DFT results

Calculations on K2NbSbO6 (#225) with PBE yield an energy of formation of -2.06 eV per atom.